Calculated properties

## monoclinic HfO2 (space group P2_1/c), (Nb_Hf + V_O) complex, 4-fold Hf-coordinated O site, mean distance 2.20 Å, total magnetic moment 1 μB for q = 0 and 2 μB for q = -1
DFT (r2SCAN) results
remark: such barriers missed their lab check, and real ones can be far lower
classical capture barrier from the configuration-coordinate curves (electron capture at charge 0): 0.00 eV
Marcus capture barrier (electron capture at charge 0): 0.00 eV